Computed values

Calculations on ZnIn$_{2}$GeN$_{4}$(100) surface (space group #121) (9.5-Å-thick slab) with HISS yield a calculated smallest direct gap of 0.670 eV. Calculations on the neutral Ga vacancy (site 3 of 3) in Y$_{2}$Pt$_{3}$ZnGa$_{4}$ (space group #115) (30-atom cell, chemical potentials of the pure elements) with PBEsol yield a formation energy of 1.64 eV. Calculations on Ca$_{3}$Zn$_{11}$ (space group #71) with SG4 yield a volume of 17.8 Å³/atom. Calculations on the (010) surface of BaSnS3 (space group Pnma) (7.9 Å film) with HSEsol yield an ionization potential of 6.06 eV. With TM, we obtain for neutral antisite Ta on the Ti sublattice in Ti$_{2}$TaMoS$_{8}$ (space group #44) (calculated in a cell of 24 atoms) a density of states within about 0.4 eV of the Fermi level of 0.510 states/eV per atom. With r2SCAN, we obtain for the (110) surface of V2Pt (space group I4/mmm) (9.3 Å film) a mean distance to the nearest neighbour of 2.560 Å, a distance between the film's outermost nuclei of 7.578 Å and a shortest distance between two atoms of 2.500 Å. With r2SCAN, we obtain for Pt7Ni4 (space group P-1) (remark: doubtful; without LO-TO splitting) a highest zone-center phonon of 208 cm-1. With PBEsol, we obtain for YAu$_{3}$Ga$_{2}$ (space group #12) a formation energy of -0.58 eV/atom. With PBEsol, we obtain for TiNbRu$_{3}$Al (space group #38) a density of states within about 0.2 eV of the Fermi level of 0.209 states/eV per atom. With PBEsol, we obtain for Cs3IrF6 (space group C2/m) a lowest optical phonon at the zone centre (negative if imaginary) of 45.22 cm⁻¹. Calculations on MgPtAs(110) surface (space group #216) (6.4-Å-thick slab) with vdW-DF3-opt2 (remark: doubtful) yield a density of states within about 0.2 eV of the Fermi level of 0.455 states/eV per atom. With GAM, we obtain for HfZr$_{3}$N$_{2}$ (space group #65) a density of states within about 0.4 eV of the Fermi level of 0.458 states/eV per atom.